## orthorhombic ruthenium zinc phosphide (RuZnP) [Pnma, orthorhombic]
r2SCAN results
mean imaginary dielectric constant ε₂ due to interband transitions at wavelengths of 800 to 2500 nm: 16

## Ba6As3O2 [I4/mmm]
r2SCAN+rVV10 results
formation energy from the elements: -1.85 eV/atom

## CsGdZnO3 [Cmcm]
r2SCAN results
size of the Gd NMR quadrupolar coupling C<sub>Q</sub>: 615 MHz
Gd NQR frequency ν<sub>NQR</sub> (highest line): 320 MHz
main component V<sub>zz</sub> of the EFG tensor at Zn: -9.80 ×10²¹ V/m²
Zn-site field-gradient asymmetry parameter: 0.45
size of the Zn NMR quadrupolar coupling C<sub>Q</sub>: 28.9 MHz
Zn NQR frequency ν<sub>NQR</sub> (highest line): 8.36 MHz

## hexagonal ReIr<sub>3</sub> intermetallic [P6<sub>3</sub>/mmc, hexagonal]
r2SCAN results
ε″ (interband, 0.5 eV): 129
ε″ (interband, 0.75 eV): 78
ε″ (interband, 1 eV): 49
ε″ (interband, 1.25 eV): 34
ε″ (interband, 1.5 eV): 30
ε″ (interband, 2 eV): 29